hydroxylated monoclinic HfO2(-111), with 2.3 terminal OH and 2.3 bridging OH per nm², Hf atom (in C3H8HfN; bonded to N, and to 3 O of the surface) of the adsorbed product of the step O-H* + (O)2Hf(NEtMe)2* → (O)3Hf(NEtMe)* + HNEtMe (earlier: Hf(NEtMe)4 binds at O-H and loses NEtMe as HNEtMe, then the grafted group loses NEtMe as HNEtMe to another O-H), coverage 0.76 per nm² by r2SCAN ΔSCF on r2SCAN+rVV10 geometries (remark: its lab check passed, but had no case like this; the product may have lower forms; less sure for a transition metal in a compound) => ΔBE(Hf 4f7/2) vs. the substrate peak -0.46 eV, initial-state contribution to the Hf 4f7/2 core-level shift relative to the substrate peak -0.67 eV, Hf 4f7/2 XPS shift due to final-state effects, measured from the substrate's own peak 0.21 eV